## CsAlTiO4 (F-43m)
PBE results
energy of formation: -2.8 eV/atom

## Ag3PO4 (Cmc21)
LDA results
energy of formation: -1.2 eV/atom
measured: Ag3PO4 (P-43n): formation enthalpy -988.31 kJ/mol

## ZnFe(CO3)2 (R-3)
r2SCAN+U results
energy of formation: -1.6 eV/atom

## CsNaSnSe3 (Cmcm), gap: HSE06, wavelength: 589, thickness: 500
r2SCAN+rVV10 with independent particles and HSE06's gap results
electronic permittivity by independent particles: 4.99